Computed values

We ran r2SCAN on Sc₃Ni [Cmcm, orthorhombic] (-4.5% (001) biaxial strain) and found that its V/N is 19.8 Å^3/atom.
We ran PBEsol+D3(BJ) on KCl₃ [R3̄m, rhombohedral] and found that its V/N is 36.2 Å^3/atom.